Computed values

crystal; symmetry; case; functional; remark; isotropic ¹⁷⁷Hf hyperfine coupling a [MHz]; axial ¹⁷⁷Hf hyperfine coupling b (A∥ = a + 2b) [MHz]
ferroelectric orthorhombic hafnium oxide; -; complex of an Y-on-Hf substitution and a Zr-on-Hf substitution, charge +1, spin 1, about C1 symmetry, nucleus: Hf with 7 O at 2.05 to 2.21 Å, 4.2 Å from the atom with the most spin; PBEsol on HSE06 geometries; "the electron may be partly the host's own; the isotropic part lacks core polarization"; -8.36; 0.23
ordered Hf0.5Zr0.5O2; Pc; Ta-on-Hf substitution, polar orthorhombic phase, Hf and Zr in alternate (001) planes, charge -1, spin 1, about C1 symmetry, nucleus: Hf with 7 O at 2.05 to 2.27 Å, 3.53 Å from the atom with the most spin; r²SCAN on HSE06 geometries; "hardly checked against measurements for such a metal; the isotropic part lacks core polarization"; 5.10; 0.22